DFT results

Formula & Symmetry & Case & Method & Atomic volume [Å^3/atom] \\
\hline
TaNb$_{9}$ & P4/mmm, no. 123 & - & r2SCAN meta-GGA & 18.0 \\
Ca$_{3}$LaRh$_{4}$Sn$_{8}$ & Cm, no. 8 & - & HISS & 22.1 \\
LuGa$_{2}$Al$_{4}$P$_{7}$ & Imm2, no. 44 & - & r2SCAN meta-GGA & 21.5 \\
Ni$_{2}$PtAl$_{3}$ & P3m1, no. 156 & -1% biaxial strain parallel to (10$\bar{1}$0) & HSE06 hybrid DFT & 13.4 \\